Crystal	Space group	Functional	Remark	Volume [Å³ per atom]
orthorhombic Hf₆Nb₂VIn₃	Cmmm	HSE06	doubtful	20.8
rhombohedral Ba₂AuAl₂	R3̄m	r²SCAN+SOC	-	34.8
Pb3Ge3S2Se2Te2	Cm	SG4	-	25.9
hexagonal CuIn	P6/mmm	r²SCAN	-	18.3